Calculated properties

formula & case & method & remark & isotropic ²⁹Si hyperfine parameter A$_{iso}$ [MHz] & anisotropic HF interaction constant b for ²⁹Si (defined by A∥ = a + 2b) [MHz] \\
\hline
c-Si & vacancy (VSi), charge +1, spin 1/2, about D2d symmetry, nucleus: Si with 4 Si at 2.35 to 2.41 Å, 2.39 Å from the atom with the most spin, mean of 4 alike & HSE06 & the ground state is unsure; may not be the lowest state of this charge; not fully relaxed; not the lowest state that a search found; the isotropic part lacks core polarization & 3.68 & 0.89 \\